DFT results

r²SCAN+rVV10 run on LaRuP (P4/nmm), (001) surface finished: vacuum work function = 2.78 eV
DFT-r2SCAN run on CuAc (001) (Pnma, no. 62) finished: vacuum work function = 2.78 eV
DFT-PBE run on PtBe (P63/mmc), (0001) surface finished: vacuum work function = 4.99 eV
r²SCAN+rVV10 run on ThSiSe (001) (I4/mmm, no. 139) finished: vacuum work function = 4.63 eV